Calculated properties

crystal, system, theory, remark, result
wurtzite AlN co-doped with Mg (16.7% of cation sites) and Ta (8.33% of cation sites), "(0001)-oriented film at +1% biaxial strain, single Al₃₆Mg₈Ta₄N₄₈ special quasirandom structure, monodomain", r²SCAN+rVV10, not checked against measurements, "e33 2.08 C/m2; e31 -0.52 C/m2; e15 -0.21 C/m2; effective piezoelectric stress coefficient e31,f of a clamped film -1.43 C/m2"
interface model 2 of SiO₂ on Si(001), "Si dangling bond (backed by three Si, a centre of the Pb family) near the interface, 1.1 Å into the Si from interface 1, total charge 0, reaction: Si-H → H in one of that atom's back bonds", RPBE + transition-state theory with a kT/h prefactor, one path at one site in one model; the same calculation in HSE06 missed its lab check, log10 of the ZPE-corrected forward rate constant in s⁻¹ at 125 °C -6.5; log10 of the ZPE-corrected forward rate constant in s⁻¹ at 400 °C 1.7
"slab model of the monoclinic HfO₂ (101) surface (P21/c, free-standing, 12 cation layers)", bare surfaces, r²SCAN+rVV10, not checked against measurements, average metal–oxygen bond distance for surface O bonded to 2 cations 1.98 Å; mean net Bader charge of surface O coordinated to 2 metal atoms -1.26 e; average metal–oxygen bond distance for surface O bonded to 3 cations 2.11 Å; mean net Bader charge of surface O coordinated to 3 metal atoms -1.31 e; average metal–oxygen bond distance for surface O bonded to 4 cations 2.18 Å; mean net Bader charge of surface O coordinated to 4 metal atoms -1.36 e
hexagonal wurtzite ZnO with 2.08% anion-site Se doping, fully relaxed Zn₄₈O₄₇Se supercell, r²SCAN+rVV10, -, average Bader charge per Zn atom 1.28 e; average Bader charge per O atom -1.29 e; average Bader charge per Se atom -0.88 e